Computed values

When the Ca_Fe defect in FePb₂TaO₆ [Fm3̄m] (site fraction 1/4) is calculated with WC, the M_tot per cell is 14 Bohr magnetons and the maximum local spin moment is 3.757 Bohr magnetons. We ran DFT-PBEsol on the In_Si defect in β-silicon nitride (site fraction 1/12) (remark: doubtful: the moment doesn't fit the electron count, so bands are partly filled on this k-mesh) and found that its M_tot per cell is 0.666 Bohr magnetons and its maximum local spin moment is 0.128 Bohr magnetons. When the neutral V_N defect (next to 1 Al, 1 Ga and 2 Sc) in Sc₂GaAl₃N₆ [Cm] (supercell size: 36 atoms) is calculated with DFT-PBEsol, the M_tot per cell is 1 Bohr magnetons and the maximum local spin moment is 0.074 Bohr magnetons. We ran DFT (LDA) on the Ga_Si defect in GeSiN₂O [Cm] (site fraction 1/6) (remark: doubtful: the moment doesn't fit the electron count, so bands are partly filled on this k-mesh) and found that its M_tot per cell is 0.890 Bohr magnetons and its maximum local spin moment is 0.137 Bohr magnetons. We ran DFT-r2SCAN on a neutral Sb vacancy (site 6 of 8) in In3Ga5Sb8 [Pm] (32-atom cell) (remark: doubtful: the moment doesn't fit the electron count, so bands are partly filled on this k-mesh) and found that its M_tot per cell is 0.775 Bohr magnetons and its maximum local spin moment is 0.072 Bohr magnetons. We ran rSCAN on the neutral Pᵢ defect in Al₃P₂As [P3m1] (biaxial ε_∥ = -1.2% in (0001) ({111} in cubic indices), 24 atoms/cell) and found that its M_tot per cell is 1 Bohr magnetons and its maximum local spin moment is 0.244 Bohr magnetons. When the As_Se defect (site 1 of 3) in HfSnSSe₃ [P3m1] (site fraction 1/12) is calculated with PBE+D3(BJ) (remark: doubtful), the M_tot per cell is 0.197 Bohr magnetons and the maximum local spin moment is 0.027 Bohr magnetons. We ran vdW-DF-cx on the neutral V_K defect in KCaCO₃F [P6̄m2] (supercell size: 28 atoms) (remark: doubtful: the moment doesn't fit the electron count, so bands are partly filled on this k-mesh) and found that its M_tot per cell is 0.556 Bohr magnetons and its maximum local spin moment is 0.067 Bohr magnetons. We ran DFT-PBE on the P_O defect (next to 3 Cd and 3 Mg) in Mg₂CdO₃ [P3̄m1] (site fraction 1/12) (remark: doubtful) and found that its M_tot per cell is 0.375 Bohr magnetons and its maximum local spin moment is 0.094 Bohr magnetons. We ran DFT (LDA) on the Cd_Ag defect (site 2 of 2) in Ag₃Cu₃N₂ [P4̄m2] (site fraction 1/12) (remark: doubtful) and found that its M_tot per cell is 0.000 Bohr magnetons and its maximum local spin moment is 0.000 Bohr magnetons. When the neutral V_Si defect in zinc metasilicate [R32] (supercell size: 40 atoms) is calculated with PBE+D3(BJ) (remark: doubtful), the M_tot per cell is 1.911 Bohr magnetons. We ran vdW-DF-cx on the neutral V_Li defect (3-fold site) in octalithium plumbate [R3̄] (supercell size: 30 atoms) and found that its M_tot per cell is 1 Bohr magnetons and its maximum local spin moment is 0.136 Bohr magnetons. When O substituting for H in LaH2F [P6/mmm] (4.17% O) is calculated with DFT-PBEsol (remark: doubtful), the M_tot per cell is 0.488 Bohr magnetons and the maximum local spin moment is 0.022 Bohr magnetons. When V substituting for W in WMoO6 [P4mm] (1 in 4) is calculated with PBE+U (remark: doubtful), the M_tot per cell is 0.108 Bohr magnetons and the maximum local spin moment is 0.010 Bohr magnetons. When a neutral Mg vacancy (site 2 of 3) in Mg5CdO6 [C2/m] (24-atom cell) is calculated with DFT-PBE, the M_tot per cell is 2 Bohr magnetons and the maximum local spin moment is 0.233 Bohr magnetons. We ran DFT-r2SCAN on a neutral Zn vacancy (next to 4 Te) in Zn3SSeTe [P3m1] (36-atom cell) (remark: doubtful) and found that its M_tot per cell is 0.215 Bohr magnetons and its maximum local spin moment is 0.040 Bohr magnetons.